With PBEsol + Boltzmann transport with a constant mean free path, we obtain for PbPdCa (P-62m, #189) (r2SCAN structure) (remark: not checked against measurements) a transverse ordinary magnetoresistance Δρ/ρ0 (three-axis mean, B × mean free path = 100 T·nm) of 2.2 %, a transverse ordinary magnetoresistance Δρ/ρ0 (three-axis mean, B × mean free path = 1000 T·nm) of 39 %, an ordinary (orbital) longitudinal magnetoresistance averaged over three axes at a field–mean-free-path product of 100 T nm of 0.97 % and an ordinary (orbital) longitudinal magnetoresistance averaged over three axes at a field–mean-free-path product of 1000 T nm of 12 %.

Calculations on CH2CH* → CH2C* + H* on Co/Si-terminated CoSi(100) with harmonic transition-state theory on rev-vdW-DF2 (remark: this method missed its lab check on barriers) yield a 200 °C forward rate constant, log10(k/s⁻¹) of 1.8, a 300 °C forward rate constant, log10(k/s⁻¹) of 3.8, a 400 °C forward rate constant, log10(k/s⁻¹) of 5.2 and a log₁₀(k_−1/s⁻¹), reverse step, per site with θ = 1 for each reacting adsorbate, T = 300 °C of 9.4.

With harmonic transition-state theory on rev-vdW-DF2, we obtain for the reaction Mo((CH3)3CN)N* → MoN* + (CH3)3CN* on Mo/N-terminated β-Mo2N(001) (remark: this method missed its lab check on barriers; the program warned about an electronic state) a 200 °C forward rate constant, log10(k/s⁻¹) of 2.7, a 300 °C forward rate constant, log10(k/s⁻¹) of 4.4 and a 400 °C forward rate constant, log10(k/s⁻¹) of 5.6.

Calculations on a Zn atom (neighbours O at 1.84, 1.91 and 1.99 Å; nearest metal Ga at 2.73 Å; 2.0 Å from the defect) at an O vacancy (charge +1; the missing O was bonded to 1 In, 1 Ga and 1 Zn; nearest metals In at 1.9 Å, Zn at 2.0 Å, Ga at 2.6 Å, Ga at 3.7 Å and Ga at 3.9 Å) in amorphous 1:2:1 indium-gallium-zinc oxide with r2SCAN (remark: not checked against measurements; a learned potential made the glass; the isotropic part lacks core polarization; this form is never the stable one in HSE06) yield an a_iso(⁶⁷Zn) of -20.9 MHz, a principal value of A(⁶⁷Zn) with the smallest magnitude of -15.1 MHz, a zinc-67 principal hyperfine parameter A of intermediate magnitude of -18.9 MHz and a largest-magnitude principal component of the zinc-67 hyperfine interaction of -28.9 MHz.

Calculations on the reaction Zr(NMe2)4 → C8H23N4Zr* + H* (by C-H scission; Zr(NMe2)4 = tetrakis(dimethylamido)zirconium) at a full inhibitor layer of butanethiol (bound by BuSH → C4H9* + S* + ½ H2; 2.7 per nm²), less one molecule per cell, on clean tungsten (110) surface (1.48 nm² cell) with optB88-vdW//r2SCAN+rVV10 (remark: not checked against measurements; other bonds change too; the top may be a constrained point on the way into the layer) yield a ΔETS (vs. separated reactants) of -1.00 eV and a ΔETS, inhibited minus uninhibited surface, each at its best site of 2.09 eV.

With HSE06, we obtain for Be,O-codoped wurtzite GaN with 2.08% of the cation sites occupied by Be and 2.08% of the anion sites by O (stress-free, one quasi-random Ga47BeN47O cell) (remark: this method missed its lab check) a calculated E_gap (counting any defect levels) of 3.3 eV.

With RPBE//rev-vdW-DF2, we obtain for Ni(iPr-amd)2 adsorbed on Al/Ni-terminated NiAl(110) precovered with 8.5 H per nm² (1.64 nm² cell, iPr-amd: N,N'-diisopropylacetamidinate) (remark: the same calculation in rev-vdW-DF2 missed its lab check on clean surfaces) an adsorption energy ΔE_ads (exothermic negative) of 1.94 eV.

With r2SCAN+rVV10, we obtain for the reaction Ru(tmm)(CO)3 → RuC7H6O3(CH3)* (in which the surface's Si-C bond parts, with what it took from the surface in brackets; Ru(tmm)(CO)3 = tricarbonyl(trimethylenemethane)ruthenium) on amorphous SiO2 with 4.1 Si-CH3 per nm² (1.45 nm² cell) (remark: one patch of a glass that a learned potential made; the saddle may be that of another motion; the slab may have a lower form) an O–Si separation at the saddle point for the bond that forms of 3.04 Å, a C-C separation at the saddle point (bond formed in the reaction) of 1.57 Å, a dTS(Si–C) of the bond cleaved in the reaction of 2.31 Å and a TS imaginary frequency (lower bound) of 80 1/cm.

Calculations on a free-standing (011) film of 8 cation layers cut from polar orthorhombic (Pca21) Hf0.5Zr0.5O2 (polar axis c, Hf and Zr in alternate planes, at -3% biaxial strain, bare, faces named by its polarization as cut) with r2SCAN+rVV10 (remark: this method missed its lab check; the film left that phase as it relaxed, and what it became depends on the search) yield a relaxation of the metal-layer spacing d_7,8 compared with the bulk crystal (first layer on the positive side of the polarization) of -32.8 %.

With r2SCAN+rVV10, we obtain for polar orthorhombic (Pca21) ZrO2 with S on 6.25% of the anion sites (stress-free, Zr32O60S4 cell) (remark: not checked against measurements) an isotropic aggregate bulk modulus, (KV + KR)/2 of 195 GPa and a modulus of rigidity (Hill average) of 87 GPa.

Calculations on monoclinic (P21/c) Hf0.5Zr0.5O2 with Ga on 9.38% of the cation sites and V on 9.38% of the cation sites (stress-free, one quasi-random Hf13Zr13Ga3V3O64 cell) with r2SCAN (remark: not checked against measurements) yield a shortest cell edge in the pseudocubic setting of 5.092 Å, an intermediate pseudocubic lattice parameter of 5.097 Å and a largest pseudocubic lattice parameter of 5.364 Å.

With ωB97M-V//ωB97X-D3(BJ), we obtain for the electron-induced loss of a singly charged chlorine cation from gas-phase PCl5 leaving neutral PCl4 and 2 free electrons (remark: not checked against measurements) an Eth (thermochemical, 0 K) of 15.36 eV.

Calculations on an isolated pair of neutral P and I atoms (lowest electronic state found, spin-unrestricted) with scalar-relativistic r2SCAN yield a number of excess majority-spin electrons at a distance of 2 Å of 2 and a number of excess majority-spin electrons at a distance of 2.2 Å of 2.

Calculations on the aqueous cleavage of the Si-Si bond of SiH(OH)-Si on an edge of a ten-atom cage cut from silicon and capped with H, as on a (100) face (a cluster model of silicon) by HF2⁻ (3 further explicit waters, etchant at 1 mol/L, associative path) with B3LYP-D4/C-PCM (remark: this method missed its lab check; the vibrations don't confirm a saddle) yield a Gibbs free energy at 25 °C of the upper point relative to the lower point (points taken from the ωB97M-V barrier) of 76.9 kJ/mol.

Calculations on the bimolecular gas-phase addition step H2 + RuOF4 → RuH(OH)F4 with ωB97M-V//ωB97X-D3(BJ) (remark: not checked against measurements; spin-contaminated) yield a singlet TS enthalpy relative to isolated reactants (T = 298 K) of 211.2 kJ/mol.

Calculations on gaseous HfCpF2 (name: (cyclopentadienyl)difluorohafnium) with binary-encounter-Bethe (BEB) theory on Hartree-Fock orbitals with an ωB97M-V threshold (remark: not checked against measurements; Hartree-Fock's electronic state may differ from DFT's) yield a maximum total electron-impact ionization cross section of 15.7 Å² and an energy of the electron-impact ionisation cross-section maximum of 83 eV.